{"compound": "B at the bcc Mo Σ5(001) twist boundary", "system": "1.01 solute atoms/nm²", "method": "DFT (r2SCAN)", "remark": "this method missed its lab check", "segregation energy at the most favorable segregation site, referenced to the lowest-energy bulk Mo site (negative means segregation is favorable) [eV]": -3.45}